compound & system & functional & remark & average length of the stretching bonds [angstrom] \\
\hline
low-cristobalite SiO$_{2}$(101) (single-silanol coverage: 4.9 nm⁻²) & band of the Hf-N stretch of N bonded to two C and Hf (mixed with the skeletal bend at N bonded to two C and Hf; the lower in wavenumber of 2 such; one mode per cell) at the reacting site after the step O-H* + HfCp(NMe2)3 → O-Hf(C5H5)(NMe2)2* + HNMe2, A$_{cell}$ = 1.6 nm² & PBEsol & the product may have lower forms & 2.143 \\